{"formula": "trigonal AlPSiS", "sg": "#156", "case": "nanosheet, 2-layer-thick film", "xc": "PET-OMat-S+D3(BJ) (machine-learned potential)", "cleavage energy [J/m^2]": 0.34}
{"formula": "monoclinic YAu8Al2", "sg": "#12", "case": "(110) surface plane, 8.1 Å thick film", "xc": "HSE06", "D(E) averaged from about 0.2 eV below to about 0.2 eV above E_F [states/eV per atom]": 0.265}
{"formula": "tetragonal Lu2Sc4Al2N", "sg": "#139", "xc": "HSE06", "E_f [eV per atom]": -0.69}
{"formula": "Ca4PdO6", "sg": "R-3c", "case": "Mg substituting for Ca (6-fold site), 1 in 16", "xc": "MS-B86bl", "remark": "doubtful: it includes the strain energy of another functional's geometry", "substitution energy [eV]": 0.50}
{"formula": "rhombohedral ordered InP0.75As0.25", "sg": "#160", "case": "(11-20) surface plane, 10.5 Å thick film", "xc": "PBEsol", "E_surf [J/m^2]": 0.64}
{"formula": "CrIr4Rh2Pd", "sg": "P-4m2", "xc": "PBEsol+DMFT", "largest persistent d-electron local moment in the paramagnet [Bohr magnetons]": 0.724, "highest instantaneous on-site magnetic moment of the d electrons [Bohr magnetons]": 2.201, "quasiparticle mass renormalisation": 1.237}
{"formula": "rhombohedral La2Rh3Au", "sg": "#166", "case": "V_{Rh}× defect, relative to the pure elements, supercell of 24 atoms", "xc": "HSE06", "remark": "doubtful: it includes the strain energy of another functional's geometry", "formation energy E_f [eV]": 2.05}
{"formula": "rhombohedral KLaSSe", "sg": "#160", "case": "(11-20) surface plane, 10.8 Å thick film", "xc": "LDA", "computed lowest direct band-gap energy E_dir [eV]": 1.912}